Computed values

At the hybrid DFT (HSE06) level, a (100)-oriented surface of tetragonal SnRuCa [P4/nmm] (13.5 Å film) (remark: doubtful: it includes the strain energy of another functional's geometry) shows a specific surface energy of 1.26 J m-2. According to PBEsol+D3(BJ), a (100)-oriented surface of tetragonal Cd₂SeTe [P4/nmm] (4.2 Å film) (remark: doubtful: it includes the strain energy of another functional's geometry) has a specific surface energy of 0.60 J m-2. At the MACE-MPA-0 (machine-learned potential) level, the (001) surface of LaIrO4 [P21/c] (7.4 Å film) shows a specific surface energy of 0.92 J m-2. According to HSE12s, a (100)-oriented surface of tetragonal Zn₄Cu₂Mg [I4/mmm] (9.5 Å film) (remark: doubtful: it includes the strain energy of another functional's geometry) has a specific surface energy of 1.06 J m-2.